DFT results

## glassy 84SiO₂–16BaO (mol%)
r2SCAN+rVV10 results
remark: a learned potential made the glass
mean Born charge of Ba: 2.56 e
mean Born charge of O: -1.68 e
mean Born charge of Si: 3.19 e

## glassy 78ZrO₂–22Y₂O₃ (mol%)
r2SCAN+rVV10 results
remark: a learned potential made the glass
mean Born charge of O: -2.54 e
mean Born charge of Y: 3.90 e
mean Born charge of Zr: 5.06 e